First-principles data

Within r2SCAN-D4/SMD//B3LYP-D4, the Si–N bond-breaking reaction of Si(NH2)3-NHSiH3 (a cluster representing silicon nitride) with HF and H3PO4 in water (1 M pre-complexed etchant, +3 explicit H2O, associative route) (remark: this method missed its lab check; the change with temperature is unreliable; probably overstates the barrier, as another protonated group would leave first; a deeper minimum may come first, from which it would be higher; ωB97M-V's Si-N barriers are far below those from measured etch rates) is found to have a decadic logarithm of the Eyring–Polanyi rate per bond in s⁻¹ at 80 °C with the pre-formed etchant complex at 1 mol dm⁻³ of 6.4 and a decadic logarithm of the Eyring–Polanyi rate per bond in s⁻¹ at 160 °C with the pre-formed etchant complex at 1 mol dm⁻³ of 7.6.
A surface Ru atom (bonded to 3 H and 9 Ru, and to C of the adsorbate; 0.4 Å above the adsorbate-free surface's top heavy atom) beside intact adsorbed CF2 on Ru(0001) with 1 ML of H in fcc sites (θ = 0.99 nm⁻²) was studied in r2SCAN ΔSCF on r2SCAN+rVV10 geometries (remark: its lab check passed, but had no case like this; at best metastable, as a reacted form is lower; a bond of the surface opens), where its Ru 3d5/2 binding energy (referenced to the Fermi level, calibrated to one measured line) equals 280.10 eV, its EB(Ru 3d5/2) − EB(substrate Ru 3d5/2) equals 0.11 eV, its Ru 3d5/2 initial-state shift vs. the substrate line equals -0.14 eV and its ΔBE_final(Ru 3d5/2) vs. substrate peak equals 0.25 eV.
A Si dangling bond (backed by two Si and one O) with added NH2 (charge 0; 0.2 Å into the amorphous SiO2 from the Si/SiO2 interface at the channel's upper face; nearest its centre are N at 0.2 Å, H at 1.1 Å and H at 1.1 Å) in a stack of HfO2/SiO2 gate stack on Si(001) was studied in PBEsol on HSE06 geometries (remark: atoms' shifts narrowly missed their lab check; one small model of the interface), where its Si 2p ΔBE due to the defect (initial state, single atom, r = 3.2 Å from the defect centre) equals -0.08 eV, its O 1s ΔBE due to the defect (initial state, single atom, r = 3.3 Å from the defect centre) equals 0.02 eV, its O 1s ΔBE due to the defect (initial state, single atom, r = 3.4 Å from the defect centre) equals 0.18 eV, its Si 2p ΔBE due to the defect (initial state, single atom, r = 3.4 Å from the defect centre) equals 0.04 eV, its Si 2p ΔBE due to the defect (initial state, single atom, r = 3.5 Å from the defect centre) equals 0.07 eV and its Si 2p ΔBE due to the defect (initial state, single atom, r = 3.6 Å from the defect centre) equals 0.10 eV.
Within r2SCAN on r2SCAN+rVV10 geometries, a C atom (in C4H13MoN2O; bonded to 3 H and N; one of 4 alike) of the adsorbed product of the step O-Mo(NMe2)3* + H2O → O-Mo(NMe2)2(OH)* + HNMe2 (earlier: Mo(NMe2)4 binds at O-H and loses NMe2 as HNMe2) on (101) surface of α-cristobalite SiO2 with a single-silanol density of 4.9 nm⁻² (θ = 0.61 nm⁻²) (remark: not fully relaxed in its magnetic state; the product may have lower forms) is found to have a ground-state Bader charge of C of 0.31 e, a Bader charge of C with the core hole (hole charge included) of -0.79 e, an adsorbate's uptake of Bader electrons in response to core ionisation (overstates the charge transfer) of 0.11 and an initial-state C 1s CLS range over like atoms (max − min) of 0.34 eV.
The recoil ejection of O from the surface of hydroxylated monoclinic HfO2(-111) with 2.3 terminal OH and 2.3 bridging OH per nm² (10.97 eV O recoil perpendicular to and away from the surface, site 1.75 Å below the outermost atom, 3 O–Hf surface bonds, cell area 1.31 nm², 0 K, one run) was studied in r2SCAN molecular dynamics, where its height gained by the oxygen atom after 54.88 fs equals 3.54 Å and its height gained by the oxygen atom after 66.88 fs equals 4.01 Å.
gaseous Nb(SiHClF)F4 was studied in ωB97X-D3(BJ), where its dipole moment μ equals 1.13 D.
Within r2SCAN on r2SCAN+rVV10 geometries, intact adsorbed pyridine on bare (111) slab of bixbyite-phase In2O3 (θ = 0.56 nm⁻²) is found to have an adsorbate-induced vacuum level shift relative to the adsorbate-free surface of -0.67 eV.
Within DFT (LDA), a 180°-twisted (antiparallel) CdI2 bilayer whose stacking slides from AbC AcB to AbC BaC (stacking written from the bottom layer up, anion sites capitalized) (remark: not checked against measurements) is found to have an in-plane lattice parameter a constrained to the monolayer value of 4.147 Å, a change in the electrostatic potential step (top vacuum minus bottom vacuum) of -18.7 mV, a 2D ferroelectric polarization (half the magnitude of the out-of-plane dipole change per area on switching) of 0.083 pC/m, a sliding energy barrier of 17.76 meV per unit cell, a sliding energy barrier per unit area of 1.193 meV/Å² and a peak shear stress between the layers of 256 MPa.
zincblende Al0.75Sc0.25N with 4.17% of the anion sites occupied by As (zero stress, one Al36Sc12N46As2 special quasirandom structure (SQS)) was studied in r2SCAN+rVV10, where its cell volume normalized per cation site equals 23.38 Å^3.
Al(CH3)2 on the Al-terminated RuAl(100) surface with a precoverage of 3.1 Cp per nm² (surface cell area 1.61 nm²) was studied in rev-vdW-DF2 (remark: this method missed its lab check on clean surfaces; an adsorbed state may be short-lived), where its E_form (ref. Al(s), CH4(g), H2(g)) equals 1.04 eV.
Within B3LYP-D4/C-PCM, Ge-Ge bond oxidation by HO2⁻ in water (Ge cluster model Ge(GeH3)(OH)F-GeH3) (stepwise oxidation mechanism, 3 additional explicit waters, etchant concentration 1 mol/L) (remark: this method missed its lab check; ωB97M-V's barriers for Ge and SiGe are far above those from measured etch rates) is found to have a ΔG at 25 °C from the lower to the upper of the two points defining the ωB97M-V barrier of 58.7 kJ mol⁻¹.
solid Fe(C14H8F6) (C14H8F6 has SMILES FC1(F)C(F)(F)C(F)([c-]2cccc2)C1(F)[c-]1cccc1) (molecular crystal, space group P21/c, 4 formula units per primitive cell) was studied in rev-vdW-DF2 (remark: this method missed its lab check on differences between like compounds; this functional's sublimation energies depend on the pseudopotentials), where its static sublimation energy without vibrational contributions equals 103.6 kJ mol⁻¹, its solid-to-gas enthalpy change at 298 K equals 98.5 kJ mol⁻¹, its static sublimation energy without molecular relaxation equals 107.4 kJ mol⁻¹ and its negative of the intramolecular strain energy in the crystal equals -3.8 kJ mol⁻¹.
Ge–O bond cleavage by aqueous F⁻ in Ge(OH)3-OSiH3 (a cluster model of SiGe oxide) (6 additional explicit water molecules, 1 M etchant, associative mechanism) was studied in PBE0-D3(BJ)/SMD//B3LYP-D4 (remark: this method missed its lab check), where its ΔG of the reactant complex vs. separated reactants (25 °C) equals -4.5 kJ mol⁻¹, its ΔG‡(TS1) vs. separated reactants (Ge–F formation, 25 °C) equals 29.0 kJ mol⁻¹, its Gibbs free energy of the intermediate (adduct) relative to the separated reactants at 25 °C equals 1.7 kJ mol⁻¹, its ΔG(isolated reactants → transition state 2) for cleavage of the Ge–O bond at 25 °C equals 47.3 kJ mol⁻¹ and its Gibbs energy ΔG of the post-reactive complex relative to the reactants at infinite separation (25 °C) equals 16.3 kJ mol⁻¹.
Within RPBE on r2SCAN geometries, Cr migration by the vacancy mechanism in PtAl2 [Fm-3m] (on Al's site, paired with a vacancy of Al) (remark: not checked against measurements; activation energies built on it missed their lab check) is found to have a migration barrier in all three dimensions of 0.87 eV and a highest saddle-point energy for solute jumps, relative to the most stable solute–vacancy pair of 0.68 eV.
Within rev-vdW-DF2, an ordered monolayer of the phosphonic acid C10H6F17O3P (R-PO(OH)2 → RPO3H* + H*, R = 1H,1H,2H,2H-perfluorodecyl, H* on a surface anion) on bare rutile GeO2(110) (3.74 molecules per nm², 2 per cell) (remark: this kind of calculation missed its lab check; sensitive to the slab's thickness; such changes were mostly too negative; a proton has passed between the heads, so the equation gives their average form) is found to have a WF shift vs. uncoated substrate (flat-band vacuum-level step) of -0.69 eV.
the reaction Ir(C2H4)2Cp(g) + 5/2 CH3OH(g) → Ir(s) + 9/2 C2H4(g) + 5/2 HCHO(g) was studied in rev-vdW-DF2 (remark: this method missed its lab check, putting depositions too far uphill), where its ZPE-uncorrected reaction energy (electronic energies only) equals 2.71 eV, its ΔG_rxn (200 °C, each gas at 1 bar) equals -0.39 eV, its ΔG_rxn (300 °C, each gas at 1 bar) equals -0.95 eV and its ΔG_rxn (400 °C, each gas at 1 bar) equals -1.50 eV.
a free-standing (001) film of 6 cation layers cut from monoclinic (P21/c) HfO2 (2×1 cell, bare, doped with 1 La for Hf and 1 F for O per 53 Å² cell, dopants in the second cation layer) was studied in r2SCAN+rVV10 (remark: not checked against measurements; includes a lasting rearrangement of the host), where its shortest La–F distance equals 2.35 Å and its average bond vector change in regions remote from the dopants equals 0.03 Å.
Within PW6B95-D3(BJ)//ωB97X-D3(BJ), the reactant-side complex (gas-phase protolysis, InClI2 + HI → InI3 + HCl) (singlet spin state) (remark: not checked against measurements) is found to have a H(298 K) − ΣH(free reactants, 298 K) of -24.2 kJ mol⁻¹.
Within r2SCAN + transition-state theory with a kT/h prefactor, an In DB (neighbors: 2 P, 1 O) near the HfO2/InP(001) interface (In-terminated InP) (0.9 Å into the InP from interface 2, the lower cation-terminated (001) face of InP against HfO2, total charge +1, reaction: In-H → bare In + H in a nearby bond) (remark: one path at one site in one model; more than one step, with one saddle converged; the products have a lower arrangement; not checked against measurements) is found to have a log10(k_reverse [s⁻¹]) at 125 °C, incl. ZPE of 8.8 and a log10(k_reverse [s⁻¹]) at 400 °C, incl. ZPE of 10.7.
A Ga atom (bonded to 4 O; 3.08 Å from the defect) at an O vacancy holding two H (charge 0; as two H on metals; the missing O was bonded to 2 In and 2 Zn; nearest metals In at 2.0 Å, Zn at 2.1 Å, Zn at 2.2 Å, In at 2.9 Å and Ga at 3.1 Å) in amorphous mixed oxide of indium, gallium and zinc in the atomic proportions 1:1:4 was studied in DFT-r2SCAN (remark: such values missed their lab check; a learned potential made the glass), where its ⁷¹Ga quadrupole coupling constant (C_Q) equals 20.1 MHz and its ηQ equals 0.26.
Within ωB97M-V/SMD//B3LYP-D4, the aqueous oxidation of the Si-Si bond of Si(SiH3)2F-SiH3 (a cluster model of silicon) by peracetic acid with HF (3 further explicit waters, etchant at 1 mol/L, its parts already together, multistep oxidation) (remark: this method missed its lab check; in ωB97M-V/SMD it lies below a neighboring minimum, so is no barrier from that side) is found to have a free energy of TS1 (Si–O formation with H transfer) relative to the isolated reactants at 25 °C of 37.3 kJ mol⁻¹.
Within PBEsol ΔSCF on HSE06 geometries, an O atom (bonded to 2 Si at 1.69 to 1.73 Å and 1 Al at 1.92 Å; 5.0 Å from the defect's centre; 2.6 Å into the amorphous SiO2 from the interface) at an O vacancy (charge +2; 0.5 Å into the amorphous Al2O3 from the interface) in a stack of amorphous SiO2 with an amorphous Al2O3 overlayer (remark: atoms' shifts narrowly missed their lab check; one small model of the interface; includes a wider rearrangement of the stack; includes this model's interface dipole) is found to have an O 1s core-level shift with respect to the mean binding energy in the interior of a-Al2O3 without the defect of 2.74 eV, an O 1s core-level shift in the initial-state approximation, relative to the average for atoms inside the amorphous Al2O3 in the absence of the defect of 2.46 eV and an O 1s binding energy shift arising from final-state effects, relative to the average line inside the amorphous Al2O3 in the absence of the defect of 0.28 eV.
(Li, Al)-codoped ZnO in the rocksalt structure (16.7% and 16.7% of cation sites, respectively) (zero stress, one Zn32Li8Al8O48 special quasirandom structure (SQS)) was studied in DFT-PBEsol (remark: not checked against measurements), where its lattice constant a equals 4.192 Å.
Within r2SCAN ΔSCF on HSE06 geometries, an In atom (bonded to 6 O at 2.06 to 2.43 Å; 2.4 Å from the defect's centre; 5.3 Å into the amorphous InGa3Zn2O8 from the other interface) at an O vacancy (charge +2; 6.5 Å into the amorphous InGa3Zn2O8 from the interface) in a stack of amorphous InGa3Zn2O8 with an amorphous Al2O3 overlayer (remark: atoms' shifts narrowly missed their lab check; one small model of the interface; includes a wider rearrangement of the stack; atoms move off their sites) is found to have an In 3d core-level shift with respect to the mean binding energy in the interior of a-InGa3Zn2O8 without the defect of 0.56 eV.
Within B3LYP-D4/C-PCM with no outer waters, aqueous [Pt(C3H3O4)(H2O)3]⁺ (square planar, singlet, ligand bound by 1 carboxyl O, protonated at carboxyl O; ligand, in any protonation state: malonate) is found to have a bond distance d(O–H) for the H with the most positive atomic charge of 0.975 Å, a zero-point energy of 377.3 kJ mol⁻¹ and a coordination number of Pt of 4.
Within r2SCAN on HSE06 geometries, nitrogen incorporated on the oxygen sublattice neighboring zirconium incorporated on the aluminum sublattice (N_{O}–Zr_{Al}) in sapphire (alumina) (charge -1, spin 1/2, about C1 symmetry, nucleus: Zr with 1 N at 2.06 Å and 5 O at 2.07 to 2.22 Å, part of the defect and with the most spin) (remark: not checked against measurements; the sign means little, as η is near 1) is found to have a ⁹¹Zr quadrupole coupling constant CQ of -21.9 MHz.
gaseous HfCl2(NEtMe) (name: dichloro(ethylmethylamido)hafnium) was studied in binary-encounter-Bethe (BEB) theory on G0W0 levels//ωB97X-D3(BJ) (remark: not checked against measurements), where its electron collisional ionisation rate coefficient in a Maxwellian plasma with kT_e = 2 eV equals 9.8e-16 m³/s, its electron collisional ionisation rate coefficient in a Maxwellian plasma with kT_e = 3 eV equals 6.3e-15 m³/s, its electron collisional ionisation rate coefficient in a Maxwellian plasma with kT_e = 5 eV equals 3.6e-14 m³/s and its electron collisional ionisation rate coefficient in a Maxwellian plasma with kT_e = 10 eV equals 1.7e-13 m³/s.
Within DFT-r2SCAN, an In atom (bonded to 5 O; to 6 O without the defect; 2.61 Å from the defect) at an O vacancy (charge +2; the missing O was bonded to 3 In and 1 Zn; nearest metals Zn at 2.0 Å, In at 2.2 Å, In at 2.6 Å, Zn at 2.8 Å and In at 3.2 Å) in amorphous In-Ga-Zn oxide (In:Ga:Zn = 2:1:2) (remark: not checked against measurements; a learned potential made the glass; without the cell's charged background, about 0.2 eV higher per unit of positive charge; with the core hole its sign may differ) is found to have an In 1s XPS binding energy shift (initial-state approximation) referenced to the mean of all In sites in the defect-free film of -0.17 eV and an In 1s binding energy shift without final-state effects, relative to the same atom in the absence of the defect of 0.23 eV.
Within r2SCAN ΔSCF, an O atom (neighbours Ga at 1.88 Å (which has 4 O), Ga at 1.95 Å (5 O), Ga at 1.95 Å (4 O); 3.85 Å from the defect) at an O vacancy (charge 0; the missing O was bonded to 2 Ga and 1 Zn; nearest metals Ga at 1.5 Å, Ga at 1.6 Å, Zn at 2.7 Å, Ga at 3.0 Å and Ga at 3.5 Å) in amorphous mixed oxide of indium, gallium and zinc in the atomic proportions 1:4:1 (remark: not checked against measurements; a learned potential made the glass) is found to have a ΔBE(O 1s) relative to the O mean in the defect-free film of 0.83 eV.
Within rev-vdW-DF2 on r2SCAN+rVV10 geometries, a single argon atom on a suspended single-layer 1H-WSe2 membrane with one selenium atom missing from its upper side (remark: r2SCAN+rVV10 missed its lab check on the few such cases measured) is found to have a physisorption adsorption energy at the upper-surface minimum, negative if favorable of -0.093 eV.
Within ωB97X-D3(BJ), the gas-phase protolysis Pt(MeCp)(CH3)3 + HN(CH3)2 → Pt(N(CH3)2)(MeCp)(CH3)2 + CH4 is found to have a 298 K reaction entropy at 1 bar of -53.6 J/(mol K).
Within rev-vdW-DF2 on r2SCAN+rVV10 geometries, the reaction W-O + H2S → W-SH + H-O of one molecule with one W-O bond in amorphous-phase WO3 (averaged over 3 representative bonds) (remark: barely checked against measurements; a learned potential made the glass; its cells are open ones, with large voids; probably about 0.2 eV too low, to judge by coupled cluster on molecules; the search is unsure in glasses with a metal; at some sites the attacked bond doesn't fully break; at some sites a higher saddle may lie on the way) is found to have a transition-state energy relative to the gas-phase molecule and pristine glass of 0.64 eV.